Calculated properties

[PET-OMAD-S (machine-learned potential)] Rh₂SnY₅ [#69], neutral Sn vacancy, 32-atom host supercell, chemical potentials taken from the elemental phases: energy of formation = 2.82 eV